{"formula": "Cd3 S1 Se2", "sg": "I-4m2", "xc": "PET-OMat-S (machine-learned potential)", "mean atomic volume [A^3/atom]": 29}
{"formula": "Fe1 Ni1 Si1 V1", "sg": "I-4m2", "case": "at 16 GPa", "xc": "PBE", "a-axis lattice constant [Å]": 3.999, "lattice constant c [Å]": 5.383, "ρ_calc [g/cm3]": 7.468, "average nearest-neighbour interatomic distance [Å]": 2.410, "shortest V nearest-neighbour distance [Å]": 2.410, "longest V–neighbour distance in the first coordination sphere [Å]": 2.828}
{"formula": "GeSi2N4", "sg": "P21/m", "case": "+0.5% uniaxial strain along [001]", "xc": "GFN1-xTB (tight binding)", "hole eff. mass (directional harmonic avg.) [mₑ]": 2.104, "strain energy per atom [meV atom⁻¹]": 0.194, "σ_uniaxial (tensile > 0) [GPa]": 1.052}
{"formula": "Sc4YInN6", "sg": "C2/m", "xc": "PBEsol", "ρ_calc [g/cm3]": 5.410, "average nearest-neighbour interatomic distance [Å]": 2.225, "a-axis lattice constant [Å]": 5.586, "length of lattice vector b [Å]": 9.758, "lattice constant c [Å]": 5.582, "β (conventional cell) [deg]": 109.3}
{"formula": "Ag3 Au3 Cu2", "sg": "P-4m2", "case": "+1.5% biaxial strain in the (001) plane", "xc": "EAM (force field)", "strain energy per atom [meV atom⁻¹]": 2.147, "average of the two in-plane principal stresses (tension taken as positive) [GPa]": 1.381}
{"formula": "Zn2AsBr", "sg": "P3m1", "case": "+3% biaxial strain in the (11-20) plane", "xc": "PET-MAD-S 1.6 (machine-learned potential)", "mean atomic volume [A^3/atom]": 27}
{"formula": "N2 Ru1 W1", "sg": "Pmm2", "xc": "RPBE", "calculated E_g [eV]": 0.0}
{"formula": "Ge1 Mg1 O2", "sg": "P4/nmm", "case": "on the lattice of MgSnO2", "xc": "vdW-DF-cx", "calculated E_g [eV]": 0.9}
{"formula": "Mg2 Sb1 Te2", "sg": "P6₃/mmc", "xc": "LDA", "remark": "doubtful", "DOS near E_F (about ±0.2 eV) [states/eV per atom]": 0.902}
{"formula": "F4 Sn1", "sg": "I4/mmm", "case": "+0.8% biaxial strain in the (001) plane", "xc": "HSE06@PBE", "calculated E_g [eV]": 5.5}
{"formula": "Fe1 Pd1", "sg": "R-3m", "xc": "PET-OMat-S (machine-learned potential)", "isotropic shear modulus μ (Hill approximation) [GPa]": 62.05, "polycrystalline Young's modulus (Hill) [GPa]": 164.7, "ΔE (vs. P3m1 phase) [meV atom⁻¹]": -8.77, "Poisson's ratio from the Hill-averaged bulk and shear moduli": 0.327, "polycrystalline longitudinal sound velocity [km s⁻¹]": 4.984, "polycrystalline transverse sound velocity [km s⁻¹]": 2.529}
{"formula": "Ce3 O8 Zr1", "sg": "P4/mmm", "xc": "SevenNet-l3i5 (machine-learned potential)", "isotropic shear modulus μ (Hill approximation) [GPa]": 75.85, "polycrystalline Young's modulus (Hill) [GPa]": 200.8, "single-crystal elastic constant C11 [GPa]": 288.1, "single-crystal elastic constant C12 [GPa]": 177.2, "single-crystal elastic constant C13 [GPa]": 103.7, "single-crystal elastic constant C33 [GPa]": 358.9}
{"formula": "ReWS3Se", "case": "sheet", "xc": "PBEsol", "DOS near E_F (about ±0.2 eV) [states/eV per atom]": 0.446}
{"formula": "Al1 N2 Sc1", "sg": "C2/m", "case": "-2% uniaxial strain along [001]", "xc": "PBEsol", "a-axis lattice constant [Å]": 10.06, "length of lattice vector b [Å]": 3.037, "lattice constant c [Å]": 5.153, "ρ_calc [g/cm3]": 4.276, "average nearest-neighbour interatomic distance [Å]": 2.085, "shortest N nearest-neighbour distance [Å]": 2.059}
{"formula": "Bi1 Te1", "sg": "R-3m", "case": "-1% biaxial strain in the (0001) plane", "xc": "vdW-DF-cx", "DOS near E_F (about ±0.2 eV) [states/eV per atom]": 0.650, "strain energy per atom [meV atom⁻¹]": 1.073, "average of the two in-plane principal stresses (tension taken as positive) [GPa]": -0.509}
{"formula": "fluorite-type LuH₂", "case": "+0.5% biaxial strain in the (111) plane", "xc": "PBEsol", "min. optical phonon freq. at Γ (imag. as negative) [1/cm]": 985.3}
{"formula": "Mo1 Nb1 Si6 W1", "sg": "Fmm2", "case": "+1.6% biaxial strain in the (001) plane", "xc": "PBEsol", "longest Si–neighbour distance in the first coordination sphere [Å]": 2.696, "out-of-plane strain ε_⊥ for the (001) orientation [%]": -0.541}
{"formula": "C1 O6 Si2", "sg": "C2", "xc": "LDA", "K_0 [GPa]": 84}
{"formula": "S1 Sn6", "sg": "P-31c", "xc": "rev-vdW-DF2", "a-axis lattice constant [Å]": 6.271, "lattice constant c [Å]": 10.83, "ρ_calc [g/cm3]": 6.704, "average nearest-neighbour interatomic distance [Å]": 2.859, "shortest S nearest-neighbour distance [Å]": 2.859, "longest S–neighbour distance in the first coordination sphere [Å]": 2.859}
{"formula": "Ca1 Mg2 N2", "sg": "P-3m1", "xc": "r2SCAN", "remark": "without LO-TO splitting", "ω_max(Γ) [1/cm]": 521}
{"formula": "CsLiCoF4", "sg": "P4/mmm", "xc": "r2SCAN", "a-axis lattice constant [Å]": 4.032, "lattice constant c [Å]": 6.907, "ρ_calc [g/cm3]": 4.064, "average nearest-neighbour interatomic distance [Å]": 2.159}
{"formula": "Ba1 Bi1 Fe1 O6 Sr1", "sg": "F-43m", "xc": "revTPSS", "remark": "not the ground state; doubtful", "DOS near E_F (about ±0.2 eV) [states/eV per atom]": 0.103, "DOS spin polarization near E_F [%]": -73.97}
{"formula": "O1 S1 Zr1", "sg": "I-4m2", "xc": "RPBE", "remark": "doubtful: it includes the strain energy of another functional's geometry", "formation energy per atom [eV/atom]": -1.8}
{"formula": "Co4 Hf1 Si4 Zr1", "sg": "C2/m", "case": "+1% biaxial strain in the (010) plane", "xc": "MACE-MPA-0 (machine-learned potential)", "mean atomic volume [A^3/atom]": 14}